Calculated properties

| crystal | case | functional | remark | result |
|---|---|---|---|---|
| uncovered (111) face of In2O3 in its bixbyite form | surface In atom (bonded to 5 O, and to F of the adsorbate; 0.8 Å below the adsorbate-free surface's top heavy atom; one of 2 alike) beside reacted XeF2 (split into FXe (on O) and F (on In)), surface coverage 0.56 nm⁻² | r2SCAN ΔSCF on r2SCAN+rVV10 geometries | its lab check passed, but had no case like this; other products may be lower | In 3d5/2 binding energy shift relative to the substrate peak 0.16 eV; initial-state contribution to the In 3d5/2 core-level shift relative to the substrate peak -0.01 eV; screening component of the substrate-referenced indium 3d5/2 binding-energy shift 0.17 eV |
| clean InAs(110) | surface In atom (bonded to 3 As, and to Cl of the adsorbate; 0.3 Å below the adsorbate-free surface's top heavy atom) beside the adsorbed product of the step HfCl4 → HfCl3* + Cl*, surface coverage 0.64 nm⁻² | HSE06 ΔSCF on r2SCAN+rVV10 geometries | its lab check passed, but had no case like this; the product may have lower forms | In 3d5/2 binding energy shift relative to the substrate peak 0.11 eV |